- amorphous InGaZnO₄ quenched at 3 K/ps, In atom (neighbours O at 2.07, 2.09, 2.12 and 2.26 Å; nearest metal Ga at 2.81 Å; 2.02 Å from the defect) at an O vacancy holding one H (charge 0; as H on metal; the missing O was bonded to 2 In, 1 Ga and 1 Zn; nearest metals Zn at 1.9 Å, Ga at 1.9 Å, In at 2.0 Å, In at 2.4 Å and Zn at 3.2 Å): HSE06 on r2SCAN geometries (remark: a learned potential made the glass; it may ionize in a larger cell; this form is never the stable one in HSE06) integrated s spin density within the atom's PAW sphere 0.059 electrons, p spin population ρp inside the atom's PAW sphere 0.054 electrons, d spin density integrated over the atom's PAW sphere 0.016 electrons